Task: estimate the HSE06-D3(BJ)//r2SCAN+rVV10 result for the reaction [C2H5S]* + HfCl4 → Cl* + [C2H5S]HfCl3 at a full inhibitor layer of ethanethiol (bound by EtSH + OH* → C2H5S* + H2O; 3.3 per nm²), less one molecule per cell, on amorphous HfO2 surface with an OH density of 6.7 nm⁻² (1.19 nm² surface unit cell) (remark: not checked against measurements; one patch of a glass that a learned potential made).
Answer: reaction energy from the separated reactants to the separated products 0.14 eV

Task: estimate the rev-vdW-DF2 result for SiClI2_ads → SiClI_ads + I_ads on silicon-terminated TaSi2(10-12) (remark: not checked against measurements; the surface itself rearranges).
Answer: reaction energy at infinite separation of the adsorbed species -0.41 eV

Task: estimate the optB88-vdW//rev-vdW-DF2 result for the reaction CHCCHCHCCH* + O* → CHCCHCHCC* + OH* on Mo(111) (remark: not checked against measurements).
Answer: reaction energy at infinite separation of the adsorbed species 0.34 eV

Task: estimate the r2SCAN+rVV10//rev-vdW-DF2 result for the reaction CHCHCCCHCHC* → CCHCHC* + CHCHC* on Ir(211) (remark: not checked against measurements).
Answer: reaction energy at infinite separation of the adsorbed species -0.88 eV